Simulation summary

Compound; Symmetry; Functional; Result
monoclinic CsAgDyCl5; C2/c; r2SCAN+rVV10; "electron DOS effective mass 0.60 mₑ; 300 K effective density of conduction-band states NC 1.2e+19 cm⁻³; gap to the next-higher conduction band 0.58 eV; hole effective mass 2.5 mₑ; hole DOS mass mdh 2.2 mₑ; effective density of states at the valence band edge at 300 K 8e+19 cm⁻³"
Na2TiSi4O11·2H2O; P21/c; r2SCAN; "electron DOS effective mass 28 mₑ; 300 K effective density of conduction-band states NC 3.7e+21 cm⁻³; gap to the next-higher conduction band 0.00 eV; hole effective mass 13 mₑ; hole DOS mass mdh 17 mₑ; effective density of states at the valence band edge at 300 K 1.7e+21 cm⁻³"
rhombohedral Y6SeO12; R-3; r2SCAN; "electron DOS effective mass 1.1 mₑ; 300 K effective density of conduction-band states NC 2.8e+19 cm⁻³; gap to the next-higher conduction band 2.67 eV; hole effective mass 4.4 mₑ; hole DOS mass mdh 12 mₑ; effective density of states at the valence band edge at 300 K 9.8e+20 cm⁻³"
SrRuVO6; P3; r2SCAN; "electron DOS effective mass 17 mₑ; 300 K effective density of conduction-band states NC 1.8e+21 cm⁻³; spacing of the two lowest conduction bands in the spin channel of the CBM 0.01 eV; hole effective mass 8.1 mₑ; hole DOS mass mdh 7.1 mₑ; effective density of states at the valence band edge at 300 K 4.8e+20 cm⁻³"
glaserite-type K1.5Na0.5MoO4; P-3m1; r2SCAN; "electron DOS effective mass 16 mₑ; 300 K effective density of conduction-band states NC 1.6e+21 cm⁻³; gap to the next-higher conduction band 0.00 eV; hole effective mass 5.7 mₑ; hole DOS mass mdh 15 mₑ; effective density of states at the valence band edge at 300 K 1.4e+21 cm⁻³"
cubic Cs3TeO4F; P-43m; r2SCAN+rVV10; "electron DOS effective mass 0.70 mₑ; 300 K effective density of conduction-band states NC 1.5e+19 cm⁻³; gap to the next-higher conduction band 2.95 eV; hole effective mass 3.4 mₑ; hole DOS mass mdh 22 mₑ; effective density of states at the valence band edge at 300 K 2.6e+21 cm⁻³"
monoclinic C8H20NiO4P2S4; P21/c; r2SCAN+rVV10; "electron DOS effective mass 20 mₑ; 300 K effective density of conduction-band states NC 2.2e+21 cm⁻³; gap to the next-higher conduction band 0.00 eV; hole effective mass 27 mₑ; hole DOS mass mdh 12 mₑ; effective density of states at the valence band edge at 300 K 1.1e+21 cm⁻³"
VI3; C2/c; r2SCAN+U+rVV10; "electron DOS effective mass 19 mₑ; 300 K effective density of conduction-band states NC 2e+21 cm⁻³; spacing of the two lowest conduction bands in the spin channel of the CBM 0.00 eV; hole effective mass 1.2 mₑ; hole DOS mass mdh 1.8 mₑ; effective density of states at the valence band edge at 300 K 6.3e+19 cm⁻³"
monoclinic Ca2PuO5; C2/c; r2SCAN; "electron DOS effective mass 12 mₑ; 300 K effective density of conduction-band states NC 1.1e+21 cm⁻³; spacing of the two lowest conduction bands in the spin channel of the CBM 0.00 eV; hole DOS mass mdh 31 mₑ; effective density of states at the valence band edge at 300 K 4.3e+21 cm⁻³; splitting between the top valence band and the next same-spin band 0.00 eV"
monoclinic Rb5GdCr4O16; P2/m; r2SCAN; "electron DOS effective mass 4.7 mₑ; 300 K effective density of conduction-band states NC 2.5e+20 cm⁻³; spacing of the two lowest conduction bands in the spin channel of the CBM 0.00 eV; absolute energy difference between the majority- and minority-spin conduction band edges 0.03 eV; hole effective mass 14 mₑ; hole DOS mass mdh 9.0 mₑ"
tetragonal RaCoCm2S5; I4/mcm; r2SCAN; "electron DOS effective mass 1.2 mₑ; 300 K effective density of conduction-band states NC 3.2e+19 cm⁻³; spacing of the two lowest conduction bands in the spin channel of the CBM 0.47 eV; hole effective mass 0.85 mₑ; hole DOS mass mdh 0.82 mₑ; effective density of states at the valence band edge at 300 K 1.9e+19 cm⁻³"
Na4PmTb3S8; R-3m; r2SCAN; "electron DOS effective mass 1.2 mₑ; 300 K effective density of conduction-band states NC 3.1e+19 cm⁻³; gap to the next-higher conduction band 0.00 eV; hole effective mass 1.2 mₑ; hole DOS mass mdh 2.5 mₑ; effective density of states at the valence band edge at 300 K 1e+20 cm⁻³"
hexagonal AgIrS2; P63/mmc; r2SCAN; "electron DOS effective mass 1.2 mₑ; 300 K effective density of conduction-band states NC 3.2e+19 cm⁻³; gap to the next-higher conduction band 1.07 eV; hole effective mass 0.79 mₑ; hole DOS mass mdh 3.3 mₑ; effective density of states at the valence band edge at 300 K 1.5e+20 cm⁻³"
AgW(PO4)2; C2/m; r2SCAN+U; "electron DOS effective mass 4.0 mₑ; 300 K effective density of conduction-band states NC 2e+20 cm⁻³; spacing of the two lowest conduction bands in the spin channel of the CBM 0.09 eV; hole effective mass 5.6 mₑ; hole DOS mass mdh 7.7 mₑ; effective density of states at the valence band edge at 300 K 5.3e+20 cm⁻³"
hexagonal ordered W0.75Mo0.25SeS; P-6m2; r2SCAN+rVV10; "electron DOS effective mass 1.2 mₑ; 300 K effective density of conduction-band states NC 3.5e+19 cm⁻³; gap to the next-higher conduction band 0.31 eV; hole effective mass 0.91 mₑ; hole DOS mass mdh 0.83 mₑ; effective density of states at the valence band edge at 300 K 1.9e+19 cm⁻³"
monoclinic Rb2PuBr4F2; C2/m; r2SCAN+rVV10; "electron DOS effective mass 13 mₑ; 300 K effective density of conduction-band states NC 1.2e+21 cm⁻³; spacing of the two lowest conduction bands in the spin channel of the CBM 0.05 eV; absolute energy difference between the majority- and minority-spin conduction band edges 1.30 eV; hole effective mass 1.4 mₑ; hole DOS mass mdh 0.94 mₑ"